Calculated properties

At the DFT-PBEsol level, Hf2OsAl3 (P6_3/mmc, hexagonal) (remark: without LO-TO splitting) shows an ω_max(Γ) of 512 1/cm.

At the DFT-PBEsol level, Rh5MgAl4 (P4/mmm) (remark: without LO-TO splitting) shows an ω_max(Γ) of 408 1/cm.

According to DFT (LDA), KBiSTe (R3m, rhombohedral) (remark: without LO-TO splitting) has an ω_max(Γ) of 213 1/cm.

According to PET-MAD-S 1.6 (machine-learned potential), La2Rh3Ag (R-3m, rhombohedral) (remark: without LO-TO splitting) has an ω_max(Γ) of 240 1/cm.

At the PET-MAD-S 1.6 (machine-learned potential) level, SrWF6 (Fm-3m, cubic) (started as Fm-3m) (remark: without LO-TO splitting) shows an ω_max(Γ) of 641 1/cm.

According to PET-OMat-S (machine-learned potential), In3S4 (C2/m, monoclinic) (remark: without LO-TO splitting) has an ω_max(Γ) of 254 1/cm.

At the SevenNet-0 (machine-learned potential) level, Ta2W5 (C2/m, monoclinic) (remark: without LO-TO splitting) shows an ω_max(Γ) of 165 1/cm.

At the DFT-r2SCAN level, PdAuSn4 (P4/mmm, tetragonal) (remark: without LO-TO splitting) shows an ω_max(Γ) of 148 1/cm.